Formula	Space group	Functional	Result
Na2CdSnSe4	I-4	r2SCAN+D3(BJ)-ATM	direction-averaged hole mass m_h (harmonic mean) 0.578 m₀
YCuOSe	P4/nmm	PBEsol	direction-averaged hole mass m_h (harmonic mean) 0.522 m₀; Voigt–Reuss–Hill shear modulus 40.90 GPa; Hill-averaged Young's modulus 106.9 GPa; elastic stiffness coefficient c11 190.4 GPa; elastic stiffness coefficient c12 56.60 GPa